Compound; System; Functional; Remark; Surface excess energy per unit area, averaged over the top and bottom surfaces and referenced to the crystal and free NH3 and H2O at 0 K [J m-2]; E − E_ref (ref.: bulk monoclinic P21/c with isolated NH3 and H2O at 0 K) [meV per cation]
slab model of the orthorhombic Pca21 ZrO2 (101) surface (free-standing, 8 cation layers); polar axis: c, surface substitution: O by NH, 3 per face, cell area: 37 Å²; LDA on r²SCAN+rVV10 geometries; "not checked against measurements; includes the effect of the field from its faces' net charge; it may have no barrier to the lower form; only metastable"; 3.205; 967.3